DFT results

Formula & Space group & System & Functional & Result \\
\hline
orthorhombic Ca1 Ga2 S2 Se2 & No. 66 & on the lattice of SrGa2S2Se2 & r2SCAN & lowest optical phonon frequency at Γ (imaginary shown as negative) 41.60 cm⁻¹ \\
Mn & R-3m & - & MEAM (force field) & lowest optical phonon frequency at Γ (imaginary shown as negative) 77.70 cm⁻¹ \\
trigonal Br2 Cl1 Rb3 & No. 164 & - & r2SCAN & lowest optical phonon frequency at Γ (imaginary shown as negative) 48.70 cm⁻¹ \\
hexagonal C1 Sc2 Zn1 & No. 194 & - & PBEsol & lowest optical phonon frequency at Γ (imaginary shown as negative) 36.29 cm⁻¹ \\
YZnNS & R-3m & - & HSE06+D3(BJ) & lowest optical phonon frequency at Γ (imaginary shown as negative) 59.17 cm⁻¹ \\
wurtzite beryllium telluride & No. 186 & at 2 GPa & GFN1-xTB (tight binding) & lowest optical phonon frequency at Γ (imaginary shown as negative) 86.68 cm⁻¹ \\
rhombohedral Ir1 Ni1 Sr1 Zn1 & No. 160 & - & MACE-MPA-0 (machine-learned potential) & lowest optical phonon frequency at Γ (imaginary shown as negative) 64.57 cm⁻¹ \\
tetragonal Mo5 V1 W2 & No. 139 & - & HSE06 & lowest optical phonon frequency at Γ (imaginary shown as negative) 145.4 cm⁻¹ \\
orthorhombic Li2 Na1 Sb1 & No. 38 & - & PBEsol & lowest optical phonon frequency at Γ (imaginary shown as negative) 15.74 cm⁻¹ \\
tetragonal Ag1 Al2 Li1 Te4 & No. 82 & - & r2SCAN & lowest optical phonon frequency at Γ (imaginary shown as negative) 41.16 cm⁻¹; ε$_∞$ (isotropic average) 6.508; long-wavelength refractive index n$_∞$ averaged over polarisation directions 2.551; n$_e$ − n$_o$ 0.002 \\
ZnHg3Te4 & R3m & on the lattice of ZnCd3Te4 & SevenNet-0 (machine-learned potential) & lowest optical phonon frequency at Γ (imaginary shown as negative) 17.10 cm⁻¹ \\
rhombohedral Ag2 Cl6 Pb1 Sr1 & No. 148 & -1.5% uniaxial strain along [1-100] & PBEsol & lowest optical phonon frequency at Γ (imaginary shown as negative) 35.37 cm⁻¹ \\
CsTlO2 & R-3m & -2.25% biaxial strain in the (0001) plane & r2SCAN+D3(BJ)-ATM & lowest optical phonon frequency at Γ (imaginary shown as negative) 53.25 cm⁻¹; ε$_∞$ (isotropic average) 4.983; long-wavelength refractive index n$_∞$ averaged over polarisation directions 2.232 \\
monoclinic As2 Bi1 Cd2 Sb1 Sn2 & No. 5 & at 0.5 GPa & SevenNet-l3i5+D3(BJ) (machine-learned potential) & lowest optical phonon frequency at Γ (imaginary shown as negative) 29.20 cm⁻¹ \\
tetragonal Ga2 O6 Sr3 & No. 139 & - & r2SCAN & lowest optical phonon frequency at Γ (imaginary shown as negative) 85.74 cm⁻¹ \\
orthorhombic B2 Hf2 In1 & No. 65 & - & PBEsol & lowest optical phonon frequency at Γ (imaginary shown as negative) 106.0 cm⁻¹ \\
tetragonal Rh6 Ti1 V1 & No. 123 & - & PET-MAD-S 1.6 (machine-learned potential) & lowest optical phonon frequency at Γ (imaginary shown as negative) 106.3 cm⁻¹ \\
tetragonal Ir3 Li1 Ti2 & No. 123 & - & HSE06 & lowest optical phonon frequency at Γ (imaginary shown as negative) 101.5 cm⁻¹ \\
Sc2Ru3Ir & R-3m & - & SevenNet-l3i5 (machine-learned potential) & lowest optical phonon frequency at Γ (imaginary shown as negative) 57.80 cm⁻¹ \\
Pt2S2SeTe & Pm & +0.75% shear strain between [010] and [100] & r2SCAN+D3(BJ) & lowest optical phonon frequency at Γ (imaginary shown as negative) 98.37 cm⁻¹ \\
monoclinic CuI (copper monoiodide) & No. 12 & - & r2SCAN+D3(BJ) & lowest optical phonon frequency at Γ (imaginary shown as negative) -58.13 cm⁻¹ \\
orthorhombic B4 V3 & No. 71 & - & SevenNet-l3i5 (machine-learned potential) & lowest optical phonon frequency at Γ (imaginary shown as negative) 166.8 cm⁻¹ \\
monoclinic As2 Nb3 P2 Ta1 & No. 8 & -3.6% biaxial strain in the (001) plane, other dimensions held & MACE-MPA-0 (machine-learned potential) & lowest optical phonon frequency at Γ (imaginary shown as negative) 121.8 cm⁻¹ \\
tetragonal Ag2 Au1 & No. 139 & +3% biaxial strain in the (001) plane, other dimensions held & PBEsol & lowest optical phonon frequency at Γ (imaginary shown as negative) 76.98 cm⁻¹ \\